When rocksaline MgWN<sub>2</sub> is calculated with r2SCAN, the ρ is 10.13 g/cm³, the E<sub>compound</sub> − E<sub>competing</sub> phases is -198 meV per atom and the E<sub>coh</sub> per atom is 5.89 eV atom⁻¹.
When K<sub>2</sub>AgTaTe<sub>2</sub>Se<sub>2</sub> (space group Fdd2) is calculated with r2SCAN+rVV10, the ρ is 4.79 g/cm³, the E<sub>compound</sub> − E<sub>competing</sub> phases is 45 meV per atom and the E<sub>coh</sub> per atom is 3.83 eV atom⁻¹.
When tetragonal spinel CuMn<sub>2</sub>O<sub>4</sub> is calculated with r2SCAN, the ρ is 5.50 g/cm³, the E<sub>compound</sub> − E<sub>competing</sub> phases is 28 meV per atom, the E<sub>coh</sub> per atom is 4.81 eV atom⁻¹ and the Fermi-level density of states is 0.47 per eV per atom. When CuMn2O4 (Fd-3m) is measured, the density is 5.01 g/cm³.
When monoclinic Ga<sub>2</sub>S<sub>3</sub> (space group Cc) is calculated with r2SCAN, the ρ is 3.55 g/cm³, the E<sub>compound</sub> − E<sub>competing</sub> phases is -32 meV per atom and the E<sub>coh</sub> per atom is 3.70 eV atom⁻¹. Experiment gives it a density of 3.7 g/cm³ and a cohesive energy of 3.92 eV per atom (heats of formation).
We ran r2SCAN+U on Cd<sub>5</sub>Mn<sub>2</sub>O<sub>8</sub> (space group Immm) and found that its ρ is 6.84 g/cm³ and its E<sub>compound</sub> − E<sub>competing</sub> phases is 57 meV per atom.
When KGdZn6V16O48 (space group P1) is calculated with r2SCAN, the ρ is 3.99 g/cm³ and the E<sub>coh</sub> per atom is 5.54 eV atom⁻¹.
When Y19Hf2N23 (space group P4/mmm) is calculated with r2SCAN, the ρ is 6.11 g/cm³, the E<sub>compound</sub> − E<sub>competing</sub> phases is 43 meV per atom, the E<sub>coh</sub> per atom is 6.42 eV atom⁻¹ and the Fermi-level density of states is 0.10 per eV per atom.
When PdGaGe (space group F-43m) is calculated with r2SCAN, the ρ is 7.83 g/cm³, the E<sub>coh</sub> per atom is 3.92 eV atom⁻¹ and the Fermi-level density of states is 0.299 per eV per atom.
When Sc3FeC4 (space group Immm) (no spin) is calculated with r2SCAN, the ρ is 4.49 g/cm³, the E<sub>coh</sub> per atom is 6.38 eV atom⁻¹ and the Fermi-level density of states is 0.387 per eV per atom.
When Li<sub>3</sub>Au (space group Fm-3m) is calculated with r2SCAN, the ρ is 5.91 g/cm³, the E<sub>compound</sub> − E<sub>competing</sub> phases is -7 meV per atom, the E<sub>coh</sub> per atom is 2.43 eV atom⁻¹ and the Fermi-level density of states is 0.30 per eV per atom.
We ran r2SCAN on α-AgGaO2 (space group R-3m) and found that its ρ is 7.27 g/cm³, its E<sub>compound</sub> − E<sub>competing</sub> phases is -63 meV per atom and its E<sub>coh</sub> per atom is 4.27 eV atom⁻¹.
We ran r2SCAN+D4 on ZnSiO<sub>2</sub>(OH)<sub>2</sub> (space group Pc) and found that its ρ is 3.36 g/cm³.
When Mg<sub>10</sub>Sb<sub>2</sub>Te<sub>7</sub> (space group I-4m2) is calculated with r2SCAN+rVV10, the ρ is 3.74 g/cm³, the E<sub>compound</sub> − E<sub>competing</sub> phases is 7 meV per atom and the E<sub>coh</sub> per atom is 3.05 eV atom⁻¹.
When K<sub>2</sub>ZnZrSeS<sub>3</sub> (space group Cm) is calculated with r2SCAN, the ρ is 3.51 g/cm³, the E<sub>compound</sub> − E<sub>competing</sub> phases is 33 meV per atom and the E<sub>coh</sub> per atom is 4.01 eV atom⁻¹.
When K2PaF7 (space group C2/c) is calculated with r2SCAN+rVV10, the ρ is 4.95 g/cm³ and the E<sub>coh</sub> per atom is 5.29 eV atom⁻¹.
When HfWMoC<sub>2</sub>N<sub>2</sub>H<sub>2</sub> (space group P3m1) is calculated with r2SCAN+rVV10, the ρ is 9.96 g/cm³, the E<sub>compound</sub> − E<sub>competing</sub> phases is 172 meV per atom, the E<sub>coh</sub> per atom is 6.22 eV atom⁻¹ and the Fermi-level density of states is 0.01 per eV per atom.